When a 2D sheet of ordered Cd0.75Zn0.25F2 is calculated with HSE06@PBE, the VBM depth below vacuum is 10.41 eV.
We ran GGA-PBE on Co2C (dicobalt carbide) (Pnnm, No. 58) (+1.2% biaxial strain in the (001) plane) and found that its density of states N(E) averaged over approximately EF ± 0.2 eV is 0.962 states/eV per atom, its E_strain is 3.273 meV per atom and its average in-plane stress (tensile positive) is 4.607 GPa.
We ran GGA-PBE on ZrTi2VC4 (Pmmm, No. 47) (-2.4% biaxial strain in the (001) plane) and found that its density of states N(E) averaged over approximately EF ± 0.2 eV is 0.309 states/eV per atom, its E_strain is 21.41 meV per atom and its average in-plane stress (tensile positive) is -14.01 GPa.
We ran GGA-PBE on KHfAsCl2 (P-6m2, No. 187) and found that its calculated density is 3.937 g/cc, its avg. NN distance rNN is 2.679 Å, its unit cell dimension a is 4.523 Å, its lattice constant c is 8.650 Å and its ⟨d⟩ from the Hf site to its 5 NNs is 2.583 Å.
We ran rev-vdW-DF2 on WMoSTe3 (Pmc21, No. 26) (+3% biaxial strain in the (001) plane, other dimensions held) and found that its calculated direct band gap is 0.759 eV.
We ran PET-OMat-S (machine-learned potential) on GaB2Al3P6 (P31m, No. 157) and found that its E_f is -0.35 eV atom⁻¹.
When Si2GeO6 (C2, No. 5) (-0.5% uniaxial strain along [010]) is calculated with HSE06@PBE, the calculated VBM–CBM gap is 6.59 eV.
We ran PBEsol+D3(BJ) on KInSe2 (I-42d, No. 122) (+2% biaxial strain in the (001) plane, other dimensions held) and found that its effective mass of electrons is 0.27 m_0.
We ran GGA-PBEsol on CdIn2Se4 (cadmium indium selenide) (C2, No. 5) and found that its unit cell dimension a is 8.271 Å, its unit-cell edge length b is 11.54 Å, its lattice constant c is 5.851 Å, its calculated density is 5.531 g/cc and its avg. NN distance rNN is 2.610 Å. As measured, CdIn2Se4 (tetragonal pseudocubic, P-42m) has a density of 5.54 g/cm³.
We ran SevenNet-0 (machine-learned potential) on Zr2Au (I4/mmm, No. 139) and found that its E_f is -0.41 eV atom⁻¹.
When Zr7N4O8 (P-1) is calculated with r²SCAN, the volume is 12.3 Å³/atom.
We ran PET-OMat-S (machine-learned potential) on Sc3B5N8 (C2) and found that its bulk modulus B0 is 111 GPa.
When TlCaBr3 (Pm-3m) is calculated with GGA-PBEsol, the effective mass of electrons is 0.44 m_0.
When W3FeCo2C (Fd-3m) is calculated with GGA-PBE, the maximum local spin moment is 1.950 Bohr magnetons.
When δ3-molybdenum mononitride (-1.2% biaxial strain in the (0001) plane) is calculated with r²SCAN, the density of states N(E) averaged over approximately EF ± 0.4 eV is 0.392 states/eV per atom.
We ran LDA on RbVBr3 (P63/mmc) (on the lattice of RbVCl3) and found that its magnetic moment per atom is 0.50 μB per atom.